DFT results

With MACE-MPA-0 (machine-learned potential), we obtain for FeRuS4 (space group No. 10) a compression modulus of 174 GPa. With PBE+U, we obtain for Ba2CrO8Si2 (space group No. 100) a largest single-site spin moment (m_max) of 2.236 μB. With DFT-LDA, we obtain for MgCdSSe (space group R3m) (+1.2% uniaxial strain along [0001]) a calculated minimum direct band gap of 1.419 eV. With PET-MAD-S 1.6 (machine-learned potential), we obtain for Na3AsP2H18 (space group P-3m1) a V/N of 9.1 Å^3/atom. With WC, we obtain for Pb4SSe2Te (space group No. 25) a softest optical mode frequency at q = 0 (negative if unstable) of -31.02 cm^-1. With HSE06 hybrid DFT, we obtain for a nanosheet of Se4SnZr (both in-plane lattice constants changed by +1.5%) an ionization potential of 6.43 eV. Calculations on Ge3Si (space group P-6m2) (+3% uniaxial strain along [0001], other dimensions held) with r2SCAN meta-GGA yield a calculated band gap of 0.24 eV. Calculations on N4Ti3Zr (space group No. 166) (biaxial ε_∥ = +0.8%, (0001) plane) with DFT (PBEsol) yield a lattice parameter a of 3.063 Å, a lattice constant c of 29.62 Å, a calculated density of 6.020 g/cm³, a mean nearest-neighbour (NN) spacing of 2.142 Å, a minimum first-shell coordination distance d_min of Zr of 2.241 Å and a distance from Zr to its farthest first-shell neighbor of 2.241 Å. With DFT (PBEsol), we obtain for CaFeO6Sc2 (space group No. 148) a heat of formation of -2.72 eV/atom. Calculations on a sheet of ZrNCl (+2.4% biaxial strain in its plane) with HSE06@PBE yield a calculated band gap of 2.92 eV. Calculations on BaBiLi (space group No. 189) with SevenNet-0 (machine-learned potential) yield a Hill-averaged shear modulus G_H of 4.88 GPa, an E_Hill of 13.74 GPa, an elastic stiffness coefficient c11 of 24.99 GPa, an elastic stiffness coefficient c12 of 23.23 GPa, an elastic stiffness coefficient c13 of 21.91 GPa and an elastic stiffness coefficient c33 of 51.55 GPa. Calculations on BaO6SrZr2 (space group No. 25) with r2SCAN meta-GGA yield a distance from O to its farthest first-shell neighbor of 2.115 Å. Calculations on AlGa3In2P6 (space group No. 8) (at p = 6 GPa) with r2SCAN meta-GGA yield a V/N of 19.0 Å^3/atom. Measurements on unstrained CdSe (sphalerite, F-43m) find a band gap of 1.7 eV (300 K, direct). With PBEsol0, we obtain for zinc-blende CdSe (space group F-43m) (-0.75% biaxial strain in the (111) plane) a calculated minimum direct band gap of 1.791 eV. Calculations on Hf3N4Nb (space group No. 221) with DFT (PBE) yield an electronic DOS in a window of about ±0.2 eV centered on the Fermi energy of 0.402 states/eV per atom, a Hill-averaged shear modulus G_H of 150.2 GPa, an E_Hill of 382.0 GPa, an elastic stiffness coefficient c11 of 616.6 GPa, an elastic stiffness coefficient c12 of 109.9 GPa and an elastic stiffness coefficient c44 of 104.3 GPa. Calculations on Au2CuInSn (space group No. 156) (biaxially strained by -4.5% in the (11-20) plane, cell otherwise fixed) with revPBE yield an electronic DOS in a window of about ±0.2 eV centered on the Fermi energy of 0.268 states/eV per atom. Calculations on H4Mg3O5 (space group No. 164) with MACE-MPA-0+D3(BJ) (machine-learned potential) yield an elastic stiffness coefficient c44 of 23.30 GPa and a Poisson's ratio from the Hill-averaged bulk and shear moduli of 0.246. With DFT (PBEsol), we obtain for Sb2SiZn (space group No. 123) (remark: doubtful) a ⟨v_F⟩ of 10.53 10⁵ m/s. With DFT (PBE), we obtain for Ta2O5 (space group Cm) (+1.5% uniaxial strain along [001]) a distance from Ta to its farthest first-shell neighbor of 2.293 Å and an average strain perpendicular to the loading direction of -0.346 %. With PET-OMat-S (machine-learned potential), we obtain for AuGaLuSc (space group No. 216) a softest optical mode frequency at q = 0 (negative if unstable) of 37.04 cm^-1. Calculations on NbO6SbSr2 (space group No. 87) with MACE-MPA-0 (machine-learned potential) (remark: without LO-TO splitting) yield a top zone-centre optical mode of 690 cm^-1. With MACE-MPA-0 (machine-learned potential), we obtain for InNO4 (space group No. 152) (remark: without LO-TO splitting) a top zone-centre optical mode of 954 cm^-1. With DFT (PBE), we obtain for Mo4AlSe8 (space group F-43m) (started as Imm2) (remark: doubtful: the cell's symmetry or starting geometry may have kept it from a lower structure) a V/N of 20.9 Å^3/atom. Calculations on O4TiZr (space group No. 65) (biaxial ε_∥ = -1.6%, (100) plane) with DFT (PBEsol) yield an E_strained − E_unstrained of 10.55 meV per atom and an average in-plane normal stress (+ tensile, − compressive) of -9.070 GPa. With DFT (PBEsol), we obtain for Si7Sn (space group No. 38) (biaxial ε_∥ = +2%, (001) plane) (remark: doubtful: differences from other cells or methods may come from unequal k-meshes, smearings or other settings) a softest optical mode frequency at q = 0 (negative if unstable) of 58.41 cm^-1. Calculations on N5Nb4Ti (space group No. 71) with PET-MAD-S 1.6 (machine-learned potential) yield a heat of formation of -1.33 eV/atom. With DFT (PBEsol), we obtain for PtCu3 (space group Pm-3m) (at 2.5 GPa) (remark: doubtful) an electronic DOS in a window of about ±0.2 eV centered on the Fermi energy of 0.478 states/eV per atom and a ⟨v_F⟩ of 5.067 10⁵ m/s. With DFT (PBEsol), we obtain for GeSi3W2 (space group No. 10) ([001], [010] shear strain component = +2.25%) a calculated band gap of 0.00 eV. Calculations on a nanosheet of BiSb3Se3Te3 with PBE+D3(BJ) yield a calculated band gap of 0.93 eV. With rVV10, we obtain for ZrSe2 (space group P63/mmc) (remark: without LO-TO splitting) a top zone-centre optical mode of 247 cm^-1. Calculations on hexagonal La2O2S (biaxial ε_∥ = -0.75%, (0001) plane) with PBE0 yield a calculated minimum direct band gap of 5.168 eV. Calculations on ScCoO3 (space group P4mm) (at 3 GPa) with DFT (PBE) yield a magnetic moment of 0.39 Bohr magnetons per atom.